With r2SCAN meta-GGA, we obtain for TiGeSi2O8 (Immm) an atomic volume of 9 A^3/atom.